Computed values

rev-vdW-DF2 predicts that FePd2Cu (space group P4/mmm) has a mean atomic volume of 13.5 Å^3/atom. BEEF-vdW gives ordered Mg0.2Cd0.8S (space group No. 119) (remark: without LO-TO splitting) a top zone-centre optical mode of 349 cm⁻¹. BEEF-vdW gives PtS (space group No. 131) (ε_[100] = -1.5%, uniaxial) a lowest Γ-point phonon frequency excluding acoustic modes (imaginary reported as negative) of 100.4 cm⁻¹. DFT-HSE06 predicts that ordered Cd0.5Hg0.5S0.25Se0.75 (space group No. 156) has a mean atomic volume of 28.4 Å^3/atom. GW (G₀W₀@r2SCAN) predicts that MgCdV2O7 (space group No. 5) has a calculated band gap of 4.84 eV. PET-OMat-S (machine-learned potential) gives TaSi2 (space group Cmcm) a lowest Γ-point phonon frequency excluding acoustic modes (imaginary reported as negative) of 69.75 cm⁻¹. rVV10 gives BiSb3SeTe5 (space group No. 160) a lowest Γ-point phonon frequency excluding acoustic modes (imaginary reported as negative) of 18.37 cm⁻¹. DFT-r2SCAN gives AlB3N3P (space group No. 160) (remark: without LO-TO splitting) a top zone-centre optical mode of 1158 cm⁻¹.